ScPdB$_4$ (Pbam, no. 55) by r2SCAN -> mean interband ε2 from 800 to 2500 nm 29
ScMg2Pd5 (I4/mmm) by r2SCAN -> mean interband ε2 from 800 to 2500 nm 33
Ti$_8$AlC$_4$ (I4/m, no. 87) by r2SCAN -> mean interband ε2 from 800 to 2500 nm 28
Ta$_4$GaC$_2$As (P-6m2, no. 187) by r2SCAN -> mean interband ε2 from 800 to 2500 nm 37
TiAu9 (C2/m) by r2SCAN -> mean interband ε2 from 800 to 2500 nm 51
AsSe5 (Cm) by r2SCAN+rVV10 -> mean interband ε2 from 800 to 2500 nm 12
CaZn$_2$Al$_2$ (P4/nmm, no. 129) by r2SCAN -> mean interband ε2 from 800 to 2500 nm 18
Zr$_3$InS (C2/m, no. 12) by r2SCAN -> mean interband ε2 from 800 to 2500 nm 30